formula	case	method	remark	result
F-decorated Si dangling-bond defect (two Si-Si back bonds, one Si-O back bond) close to the Si(001)-HfSiO4 interface	0.7 Å into the Si from interface 1, the upper (001) face of Si against HfSiO4	HISS	one site in one model; the site was built around H, so may be tight; a lower structure may be missing; not checked against measurements	fluorine binding energy (positive when bound, relative to the free atom) for a charge-conserving reaction at q = 0 6.16 eV; F binding energy with respect to the isolated atom, Fermi energy at the valence-band edge of Si (positive if binding is favourable) 5.67 eV; binding energy relative to an isolated F atom with the Fermi level at Si midgap (positive = bound) 6.16 eV; F binding energy with respect to the isolated atom, Fermi energy at the conduction-band edge of Si (positive if binding is favourable) 6.15 eV
F-decorated O vacancy close to the interface of HfO2 on Si(001)	2.7 Å into the amorphous HfO2 from interface 1, the upper (001) face of Si against HfO2	HSE06	one site in one model; a nearby site is lower; a lower state of another sort isn't counted; a lower structure may be missing; not checked against measurements	F binding energy with respect to the isolated atom, Fermi energy at the valence-band edge of Si (positive if binding is favourable) 5.11 eV; binding energy relative to an isolated F atom with the Fermi level at Si midgap (positive = bound) 5.68 eV; F binding energy with respect to the isolated atom, Fermi energy at the conduction-band edge of Si (positive if binding is favourable) 6.24 eV
arsenic dangling bond with two Ga neighbours and one Al neighbour plus an added F atom, near an Al2O3/GaAs(001) (As-terminated) interface	1.0 Å into the GaAs from interface 2, the lower As-terminated (001) face of GaAs against Al2O3	HSE06	one site in one model; the site was built around H, so may be tight; a lower structure may be missing; the passivant doesn't stay bonded at the defect; includes a wider rearrangement of the stack; the defect moves or rebonds away from this site; not checked against measurements	fluorine binding energy (positive when bound, relative to the free atom) for a charge-conserving reaction at q = -1 4.98 eV; binding energy with respect to free atomic fluorine for a mid-gap Fermi level in GaAs (positive means favourable) 4.06 eV
O vacancy with added F near the interface of SiO2 on Si0.75Ge0.25(001) strained to Si	0.4 Å into the amorphous SiO2 from interface 1	r2SCAN	one site in one model; its depth differs with its charge; not checked against measurements	fluorine binding energy (positive when bound, relative to the free atom) for a charge-conserving reaction at q = 0 4.33 eV; binding energy with respect to free atomic fluorine for a mid-gap Fermi level in Si0.75Ge0.25 (positive means favourable) 4.33 eV; binding energy relative to an isolated F atom with the Fermi level at the conduction band minimum of Si0.75Ge0.25 (positive = bound) 4.33 eV
Ga DB (N_3 back-bonds) with added F near the HfO2/GaN(0001) interface	0.7 Å into the GaN from interface 1, the Ga face, (0001), of GaN against HfO2	HISS	one site in one model; the site was built around H, so may be tight; a lower structure may be missing; the passivant also bonds to other atoms; not checked against measurements	fluorine binding energy (positive when bound, relative to the free atom) for a charge-conserving reaction at q = 0 5.97 eV; energy released on binding a free F atom when E_F lies at the top of the GaN valence band 2.62 eV; binding energy with respect to free atomic fluorine for a mid-gap Fermi level in GaN (positive means favourable) 4.65 eV; binding energy relative to an isolated F atom with the Fermi level at the conduction band minimum of GaN (positive = bound) 5.76 eV
V_As–F pair near the Al2O3/In0.5Ga0.5As(001) heterointerface, cation-terminated substrate	7.9 Å into the In0.5Ga0.5As from interface 1, the upper cation-terminated (001) face of In0.5Ga0.5As against Al2O3	HSE06	one site in one model; not checked against measurements	fluorine binding energy (positive when bound, relative to the free atom) for a charge-conserving reaction at q = +1 4.20 eV; fluorine binding energy (positive when bound, relative to the free atom) for a charge-conserving reaction at q = 0 4.99 eV; energy released on binding a free F atom when E_F lies at the top of the In0.5Ga0.5As valence band 4.79 eV; binding energy with respect to free atomic fluorine for a mid-gap Fermi level in In0.5Ga0.5As (positive means favourable) 4.53 eV; binding energy relative to an isolated F atom with the Fermi level at the conduction band minimum of In0.5Ga0.5As (positive = bound) 4.75 eV
V_O–F complex near the a-Al2O3/1L-WSe2 interface	1.7 Å into the amorphous Al2O3 from interface 1	HSE06+D3(BJ)	one site in one model; includes a wider rearrangement of the stack; not checked against measurements	binding energy relative to a free F atom, positive if bound, Fermi level at the conduction-band bottom of 1L WSe2 5.26 eV
an O vacancy with added F near the interface of Al2O3 on GaN(0001)	1.1 Å into the amorphous Al2O3 from interface 1, the Ga face, (0001), of GaN against Al2O3	HISS	one site in one model; includes a wider rearrangement of the stack; not checked against measurements	fluorine binding energy (positive when bound, relative to the free atom) for a charge-conserving reaction at q = +1 6.61 eV